Compound, Symmetry, Case, Method, Remark, Result
diffusion of the pair of substitutional S and a vacancy on Ni sites along the (101) twin boundary in MnP-type NiSi, -, -, RPBE, not checked against measurements; a lower path may exist, "migration energy along [010] 1.77 eV; migration energy along [-101] 1.85 eV; migration barrier along the easiest direction, referenced to bulk -0.06 eV; migration barrier in the easiest direction minus the bulk's, plus the segregation energy -1.54 eV"
SiHF3 adsorbed on Si-terminated ZrSi2(021) (axes c < a < b), -, -, rev-vdW-DF2, this method missed its lab check on binding energies, harmonic free energy of adsorption at 10 Pa and 200 °C 0.89 eV; harmonic free energy of adsorption at 10 Pa and 300 °C 1.10 eV; harmonic free energy of adsorption at 10 Pa and 400 °C 1.31 eV
cubic O3Sc2, Ia-3, "vacant O site (Va_O), net spin moment: 0 μB for charge 0, 1 μB for charge -1", DFT-r2SCAN, "one charge would lose its carrier to a band; such barriers missed their lab check, and real ones can be far lower", "classical barrier to electron trapping by the defect in charge state 0, from configuration-coordinate curves 0.21 eV"
AsGa, -, "N-Si pair (N_As–Si_As), charge -1, Cs symmetry, local vibrational mode: the highest of 6", DFT-r2SCAN, -, mode kinetic energy fraction on the defect N 0.93; mode KE fraction on one Ga (2.06 Å from defect N) 0.03; vibration angle of the defect's N atom from a ⟨111⟩ direction 6 deg
bare Rh(111) surface, -, "ordered monolayer of the phosphonic acid C2H7O3P (R-PO(OH)2 → RPO3H* + ½ H2, R = ethyl), grafting density 4.02 molecules/nm², 1 per simulation cell", r2SCAN+rVV10 on rev-vdW-DF2 geometries, not checked against measurements, reaction energy per molecule relative to the uncoated surface and gas-phase molecules (negative = favorable) -1.91 eV; work function Φ of the uncoated substrate 5.25 eV
wurtzite CdSe (P63mc) with I on 6.25% of the Se sites (1.1×10²¹ cm⁻³), -, "periodic array of neutral dopants, at the undoped r2SCAN+rVV10 lattice, no spin-orbit coupling", TASK on r2SCAN geometries, not checked against measurements, band velocity at the Fermi surface normalized to the undoped band's (corrected for the dopant array's band folding) 1; Bloch character of the unfolded band at the Fermi energy 94 %; relative I weight in the band's Fermi-surface states 2.1 %; contribution of the replaced host atom to the band at the Fermi surface before doping 3.0 %
amorphous In-Ga mixed oxide with a molar In-to-Ga ratio of 1:2, -, "Ga atom (bonded to 5 O; 3.83 Å from the defect) at an O vacancy (charge 0; the missing O was bonded to 1 In and 3 Ga; nearest metals Ga at 1.6 Å, Ga at 1.7 Å, Ga at 2.3 Å, In at 2.7 Å and Ga at 3.2 Å)", DFT-r2SCAN, not checked against measurements; a learned potential made the glass; with the core hole its sign may differ, "initial-state chemical shift of the Ga 1s binding energy from its mean in the defect-free film 0.04 eV; ΔEB(Ga 1s, initial state) with respect to the same site in the defect-free cell 0.11 eV"
α-quartz GeO2, P3121, "Al-H pair (Al_Ge–H_i), charge +1, spin 1/2, about C1 symmetry, nucleus: O with 1 Al at 1.70 Å and 1 Ge at 1.73 Å, 2.7 Å from the atom with the most spin", DFT-HSE06, "HSE06, which gave the structure, may spread the hole too far", isotropic hyperfine interaction with the oxygen-17 nucleus -15.5 MHz; ¹⁷O anisotropic HFCC A_aniso (A∥ = A_iso + 2A_aniso) -20.5 MHz; oxygen-17 quadrupole coupling constant (QCC) -5.33 MHz; asymmetry parameter η 0.25; net unpaired spin inside the atomic Voronoi polyhedron 0.122 electrons; atomic s spin population ρs (PAW sphere) 0.003 electrons
a single Au adatom at a close-packed step of fcc Co(100), -, -, transition-state theory on r2SCAN+rVV10 with RPBE's prefactor, "this method missed its lab check on barriers; the prefactor is assumed, and may be tenfold off", push-out rate per path for descending the step at 25 °C 0.054 s⁻¹; push-out rate per path for descending the step at 100 °C 27 s⁻¹; push-out rate per path for descending the step at 250 °C 32000 s⁻¹; push-out rate per path for descending the step at 400 °C 1.6e+06 s⁻¹
"H2O impurity (one molecule, intact or as two OH) in underdense amorphous InGaZnO4 (5.53 g/cm³)", -, "EF at the CBM, relative to gas-phase H2O", DD-PBE0, "a learned potential made the glass; not checked against measurements, and a related check on crystals missed; without dispersion", "standard deviation over near-void sites of the q = 0 formation energy, incorporated as two hydroxyl groups 0.37 eV"
aminated m-HfO2(001) carrying 3.8 μ2-NH2 and 3.8 μ2-OH per nm², -, "band of the bend of OH bonded to two Hf (the higher in wavenumber of 2 such; 3 modes per cell) at the reacting site before the step N-H* + MoO2Cl2 → N-MoO2Cl* + HCl, in-plane cell area of 1.1 nm²", r2SCAN+rVV10, such values missed their lab check in r2SCAN+rVV10, lowest harmonic frequency in the band 1210 1/cm; highest harmonic frequency in the band 1215 1/cm
OsAl, Pm-3m, "free-standing 2.97 nm thick (110) film, 14 atomic layers, 300 K, current along [001]", RPBE on rescaled r2SCAN geometries, not checked against measurements, ballistic-limit G/W 44.3 G₀/nm; area-specific ballistic conductance G_bal/A 1.14 ×10¹⁵ S/m²; ratio of ballistic conductance per cross-sectional area to that of the bulk 0.929; σ/σ_bulk (same constant τ) 0.764
free-standing β-Ga2O3 (100) slab (C2/m phase) with 6 cation layers, -, "indexed on a 12.2 × 3.0 × 5.8 Å cell, 2×1 cell, bare, doped with 2 N for O and 1 O vacancy per 35 Å² cell, dopants in the outermost cation layer", PBEsol on r2SCAN+rVV10 geometries, the same calculation in r2SCAN+rVV10 missed its lab check, E_seg relative to the film center (negative favors segregation) 0.053 eV per N
CoCl2_ads + H_ads → CoCl_ads + HCl_ads on mixed Co/Si-terminated CoSi(100) pre-covered with 15.4 H per nm², -, in-plane cell area 1.17 nm², RPBE//rev-vdW-DF2, "no saddle, and the path may rise further", "barrier along the proposed path, relative to the separately adsorbed reactants 1.06 eV"
wurtzite-phase Al0.67Sc0.33N (0001) layer between two grounded Ti-terminated TiN (111) contacts, -, "8 cation planes thick, ordered alloy with zigzag chains of the rarer cation, rock-salt TiN strained to fit the film, single domain, with Y in place of all the outermost cations at its top interface", PBEsol on r2SCAN+rVV10 geometries, "not checked against measurements; the electrode is strained by up to 5.6%; an interface reacted; carriers spilled into the film in r2SCAN+rVV10, so barriers and fields reflect a pinned band edge, not the interface; such voltages were far off in lab checks, mostly with the wrong sign", (φn^top − φn^bottom)/e at zero displacement field -0.97 V
(111)-oriented germanium in which every top surface atom carries one H atom, -, "etch step (*Ge)GeHF2 + HF(g) + H2O(g) → *GeH + GeHF3(g) + H2O(g) (HF breaking the last Ge-Ge back bond, with H2O as the proton's relay), simulation cell of 1.25 nm²", r2SCAN+rVV10, -, lower limit of the transition-state imaginary vibrational frequency 886 1/cm